Calculated properties

PBE0@PBE run on tetragonal Cs5Cl4I in P4/mmm, No. 123 finished: theoretical bandgap energy = 5.79 eV
LDA run on trigonal CdZnSSe in P3m1, No. 156, +1.2% [0001] uniaxial strain (remark: without LO-TO splitting) finished: highest phonon wavenumber at q = 0 (without LO–TO splitting) = 279 cm⁻¹
PBEsol run on rhombohedral HfNbCN in R3m, No. 160 finished: calculated density = 10.97 g/cm3, average nearest-neighbor distance = 2.227 Å, a-axis length = 3.164 Å, unit-cell parameter c = 15.57 Å, ⟨d⟩ from the Hf site to its 6 NNs = 2.248 Å
SCAN run on tetragonal MoAs in I41md, No. 109, cell parameters taken from TaAs finished: mean density of states in a window of roughly ±0.2 eV centred on EF = 0.692 states/eV per atom, average vF = 3.499 10⁵ m/s
PBE run on hexagonal Na2LiSbO4 in P-6m2, No. 187 finished: V/N = 13.6 Å^3/atom
r2SCAN+D3(BJ) run on monoclinic Bi5Sb3Se12 in Pm, No. 6, applied [100]–[010] shear of +5.4% finished: average nearest-neighbor distance = 2.720 Å, minimum first-shell distance around Se = 2.614 Å, maximum first-shell bond length around selenium = 3.304 Å
SCAN run on rhombohedral Cd2Zn3S4Se in R3m, No. 160, (0001) plane strained biaxially by -3.6% finished: theoretical minimum direct energy gap = 0.971 eV
HSE06+D3(BJ) run on tetragonal NaLiI6O16 in P-4, No. 81 finished: theoretical minimum direct energy gap = 4.339 eV